Simulation summary

When Si5C3 [P-4m2] is calculated with optB88-vdW (remark: doubtful: it includes the strain energy of another functional's geometry), the formation energy per atom is 0.82 eV per atom.
We ran GGA-PBEsol on Cs2LiInCl6 [Fm-3m] and found that its formation energy per atom is -1.72 eV per atom.
We ran r²SCAN on NiBiNO [P4/nmm] (remark: doubtful) and found that its formation energy per atom is -0.20 eV per atom.
When Sr2SnBr8 [C2/m] is calculated with r²SCAN, the formation energy per atom is -1.72 eV per atom.
We ran PET-OMAD-S (machine-learned potential) on Zr3Ti3Ta2N2 [Fmmm] and found that its formation energy per atom is -0.78 eV per atom.
When Zr8Ir5RhCo2 [Cm] is calculated with PET-OMat-S (machine-learned potential), the formation energy per atom is -0.74 eV per atom.
When Mn2PtPdNi4 [Pmm2] is calculated with MACE-MPA-0 (machine-learned potential), the formation energy per atom is -0.18 eV per atom.
When HfZrTi2Ni2Ru2 [P-4m2] is calculated with SevenNet-l3i5 (machine-learned potential), the formation energy per atom is -0.53 eV per atom.
We ran PET-OMAD-S (machine-learned potential) on Sc2Pd4ZnIn [C2/m] (C2/m ordering) and found that its formation energy per atom is -0.82 eV per atom.
When Na2SO4-III is calculated with revTPSS (remark: doubtful: it includes the strain energy of another functional's geometry), the formation energy per atom is -1.79 eV per atom. As measured, it has a formation enthalpy of -330.9 kcal/mol (III, 298 K).
We ran MACE-MPA-0 (machine-learned potential) on SrCaLa2Ag2Te6 [Pm] and found that its formation energy per atom is -1.28 eV per atom.
When FeAu9Cu2 [P4/mmm] is calculated with SOGGA (remark: doubtful: it includes the strain energy of another functional's geometry), the formation energy per atom is 0.04 eV per atom.